monoclinic Ti₃Ni₄P₄ (No. 6)
functional: r2SCAN
C11: 273 GPa
C12: 116 GPa
C13: 112 GPa
C22: 292 GPa
C23: 125 GPa
C33: 337 GPa

triclinic CoCrF₆ (No. 2)
functional: r2SCAN+U
C11: 86.2 GPa
C12: -8.2 GPa
C13: 38.5 GPa
C22: 85.3 GPa
C23: 42.0 GPa
C33: 134 GPa

Sr6SbP3 (P21/m)
functional: r2SCAN+rVV10
C46: 0.0 GPa

orthorhombic Mn₅Si₃ (No. 65)
functional: r2SCAN
C11: 199 GPa
C12: 73.1 GPa
C13: 82.8 GPa
C22: 163 GPa
C23: 65.1 GPa
C33: 217 GPa

LaRhZn11 (C2/m)
functional: r2SCAN
C11: 160 GPa
C12: 62.5 GPa
C13: 61.8 GPa
C22: 160 GPa
C23: 72.5 GPa
C33: 147 GPa

orthorhombic Fe₄ZnAl₅ (No. 47)
functional: r2SCAN
C11: 246 GPa
C12: 94.3 GPa
C13: 59.9 GPa
C22: 149 GPa
C23: 106 GPa
C33: 238 GPa

triclinic AgTiMoO₆ (No. 1)
functional: r2SCAN
C24: -18.2 GPa
C25: 0.6 GPa
C26: 16.6 GPa
C34: -21.1 GPa
C35: 16.7 GPa
C36: 5.1 GPa

orthorhombic Na₂SiP₂ (No. 72)
functional: r2SCAN
C44: 9.6 GPa
C55: 15.3 GPa
C66: 19.2 GPa

BaAgGa3 (I4mm)
functional: r2SCAN
C11: 90.6 GPa
C12: 24.9 GPa
C13: 43.9 GPa
C33: 82.8 GPa
C44: 36.1 GPa
C66: 25.5 GPa

tetragonal Yb₂InGe₂ (No. 127)
functional: r2SCAN
C11: 99.0 GPa
C12: 43.9 GPa
C13: 42.3 GPa
C33: 103 GPa
C44: 56.1 GPa
C66: 46.5 GPa

monoclinic InGaTe₃ (No. 9)
functional: r2SCAN+rVV10
C46: -5.4 GPa

monoclinic CaRuGe₂ (No. 11)
functional: r2SCAN
C44: 44.3 GPa
C55: 26.4 GPa
C66: 37.7 GPa
C15: -5.1 GPa
C25: 6.4 GPa
C35: -6.5 GPa

orthorhombic V₅Ge (No. 65)
functional: r2SCAN
C11: 259 GPa
C12: 117 GPa
C13: 131 GPa
C22: 253 GPa
C23: 121 GPa
C33: 258 GPa

PbSb2Te4 (R-3m)
functional: r2SCAN+rVV10
C11: 76.0 GPa
C12: 18.2 GPa
C13: 21.1 GPa
C33: 37.6 GPa
C44: 26.5 GPa
C14: 13.4 GPa

monoclinic Pd₅Au₄ (No. 12)
functional: r2SCAN
C11: 220 GPa
C12: 160 GPa
C13: 129 GPa
C22: 188 GPa
C23: 165 GPa
C33: 219 GPa

triclinic HgSc(CO₃)₂ (No. 2)
functional: r2SCAN
C45: 1.3 GPa
C46: 3.4 GPa
C56: -6.7 GPa